Computed values

Nb$_4$N$_3$ (I4/mmm, tetragonal) was studied in r2SCAN, where its clamped-ion bulk modulus under uniform strain equals 301 GPa.